DFT results

Compound & Space group & Case & Functional & Remark & Result \\
\hline
RuTa3 & Pm-3n & lattice fixed to that of Mo3Ru & DFT (r2SCAN) & - & electronic density of states near the Fermi level (within about 0.2 eV) 0.552 states/eV per atom \\
ZnPb4S3Se2 & I4mm & - & DFT (PBEsol) & without LO-TO splitting & highest phonon wavenumber at q = 0 (without LO–TO splitting) 242 cm⁻¹ \\
AgFeO4 & I-4 & - & OFR2 & - & magnetic moment 0.17 μ_B/atom \\
WSi & P4/nmm & -1% uniaxial strain along [100] & DFT (LDA) & without LO-TO splitting & highest phonon wavenumber at q = 0 (without LO–TO splitting) 390 cm⁻¹ \\
CuPdP & F-43m & - & vdW-DF-cx & - & electronic density of states near the Fermi level (within about 0.2 eV) 0.493 states/eV per atom; mean Fermi velocity ⟨v_F⟩ 7.814 10⁵ m/s \\
PbZr3O8 & C222 & - & hybrid DFT (HSE06) & - & CBM effective mass 1.91 m_e \\
Pt5W & P-62m & pressurized to 6 GPa & DFT (LDA) & - & atomic volume 14.5 A^3/atom \\
InScN2 & R3m & - & DFT (PBEsol) & - & bulk modulus B 142 GPa \\
In4N2PAs & Pm & - & SG4 & - & electronic density of states near the Fermi level (within about 0.2 eV) 0.162 states/eV per atom \\
Ba6S5Te & C2/m & - & DFT (r2SCAN) & - & mean Ba-site bond distance (CN = 6) 3.270 angstrom \\
Sc2Se3 & P21/m & - & HLE17 & doubtful & CBM effective mass 1.03 m_e \\
Ca2SrS3 & P-3m1 & - & DFT (PBEsol) & - & hole effective mass (harmonic mean over directions) 0.477 m_e; G_Hill 38.79 GPa; Hill-averaged Young's modulus 95.31 GPa; elastic stiffness constant C11 106.8 GPa; elastic stiffness constant C12 30.28 GPa \\